formula	space group	theory	bulk modulus [GPa]
CaNi₂Y	P4/mmm	PET-OMat-S (machine-learned potential)	59
Cl₄NaOV	C2	r2SCAN+D3(BJ)	18